First-principles data

HSE06 on r2SCAN geometries gives a Ga atom (bonded to 4 O at 1.81 to 1.90 Å) in low-density a-InGaZnO4 model with ρ = 4.75 g·cm⁻³ (defect-free, quenched sample 2) (remark: such values missed their lab check; a learned potential made the glass) a quadrupole coupling C_Q of ⁷¹Ga of 17.0 MHz.